Computed values

Task: estimate the DFT (r2SCAN) result for O vacancy with added F near the amorphous SiO2/amorphous InGaZnO4 interface (0.3 angstroms inside the SiO2 (amorphous) from interface 1) (remark: one site in one model; a nearby site is lower; a lower state of another sort isn't counted; not checked against measurements).
Answer: energy of reaction for passivation, atoms referenced to F2 molecules, Fermi energy at midgap of a-InGaZnO4 (negative = exothermic) -4.72 eV and passivation reaction energy with HF as source and 1/2 H2 as by-product, EF at mid-gap of amorphous InGaZnO4 (negative if exothermic) -1.90 eV